ordered Sc0.2Ga0.4Al0.4N [R3m, no. 160] / PBEsol / hole mass (harmonic mean over directions): 0.698 m_e